DFT (LDA) gives TlNbOBr₄ in C2 (at 4 GPa) a calculated energy gap of 0.69 eV.

B3LYP gives AlO in Imm2 a calculated energy gap of 3.75 eV.

r2SCAN0+SOC gives Cd₄PbS₄Se in R3m (on the lattice of Cd4HgS4Se) a calculated energy gap of 2.74 eV.

TASK gives KGaSe2 in C2/c (+1.6% biaxial strain in the (001) plane) a calculated energy gap of 3.72 eV.

DFT-HSE06 gives Ir₄Sn₇Pb in P-43m a calculated energy gap of 0.00 eV.

DFT-HSE06 predicts that ZrTiPd in I4mm has a calculated energy gap of 0.00 eV.

DFT-HSE06 gives Ti₂AgAl₃ in Cmmm (-1.5% biaxial strain in the (010) plane) a calculated energy gap of 0.00 eV.

DFT-HSE06 gives AgAlTe2 in I-42d a calculated energy gap of 2.07 eV. When it is measured, the band gap is 2.27 eV (chalcopyrite, 300 K).

DFT (LDA) predicts that SbP₃ in P1 has a calculated energy gap of 0.00 eV.

WC predicts that CsAlH2 in Cmcm has a calculated energy gap of 0.92 eV.

HSEsol predicts that Ti4NiZn in P4/mmm has a calculated energy gap of 0.00 eV.

DD-RSH-CAM gives GaAlN2 in R-3m (at 4 GPa) a calculated energy gap of 4.47 eV.